Calculated properties

| formula | space group | system | theory | remark | enthalpy of formation [eV/atom] | experiment |
|---|---|---|---|---|---|---|
| In2Al3P2As3 | R3m | - | AM05 | doubtful: it includes the strain energy of another functional's geometry | -0.32 | - |
| RuCo2PtAl4 | Cmmm | - | r2SCAN meta-GGA | doubtful: it includes the strain energy of another functional's geometry | -0.73 | - |
| MnMoSi2 | P21 | - | DFT (PBE) | - | -0.35 | - |
| indium(II) selenide | Pnnm, No. 58 | starting from the P21/c structure | WC | doubtful: it includes the strain energy of another functional's geometry | -0.47 | InSe (phase not stated): formation enthalpy -28 kcal/mol, or -0.607 eV/atom (298 K) |
| Ni3AuIn2 | P-3m1 | - | revPBE | doubtful: it includes the strain energy of another functional's geometry | -0.09 | - |
| In3Ga2P2As3 | R3m, No. 160 | - | rSCAN | doubtful: it includes the strain energy of another functional's geometry | -0.39 | - |
| Sr2ZrHfO6 | P4/mmm | - | DFT (PBE) | - | -3.27 | - |
| Co3Au | Pm-3m | - | DFT (PBEsol) | - | 0.17 | - |
| Ta3SnS8 | Imm2, No. 44 | - | PBE+D3(BJ) | - | -0.87 | - |
| Cs2RbBiH6 | Fm-3m, No. 225 | - | DFT (PBE) | - | 0.03 | - |
| CdZnO2 | P3m1, No. 156 | - | DFT-LDA | doubtful: it includes the strain energy of another functional's geometry | -1.45 | - |
| Sn2Ge5S7 | C2/m, No. 12 | - | PET-OMAD-S (machine-learned potential) | - | -0.32 | - |
| InSb3S6 | R3m | - | DFT-LDA | - | -0.41 | - |
| In4GaAl2P7 | R3m, No. 160 | - | MACE-MPA-0+D3(BJ) (machine-learned potential) | - | -0.29 | - |
| GeBiInSe4 | I-4m2 | - | DFT (PBEsol) | - | -0.26 | - |
| LaYAl2O6 | P4/mmm | - | DFT (PBE) | - | -3.26 | - |